Calculated properties

amorphous InGaZnO4, In atom (bonded to 5 O; 3.92 Å from the defect) at interstitial H (charge -1; as H on metal; nearest metals Zn at 1.6 Å, Zn at 1.8 Å, Ga at 2.6 Å, Zn at 2.7 Å and In at 3.2 Å) by r2SCAN meta-GGA (remark: such values missed their lab check, which had only other elements; a learned potential made the glass; usually not the lowest form at this charge; the sign means little, as η is near 1) => nuclear quadrupole interaction constant C_Q(¹¹⁵In) 154 MHz, asymmetry parameter η of the electric field gradient tensor 0.94